When the reaction AsH3(g) → AsH2* + H* (dissociative adsorption) at the two atoms of one dimer (bare As and bare As) on clean GaAs(001) with the β2(2×4) reconstruction (the dimer is a top one, 2.55 nm² cell) is calculated with r²SCAN+rVV10, the length of the new As-As bond in the product is 2.56 Å and the length of the new H-As bond in the product is 1.51 Å.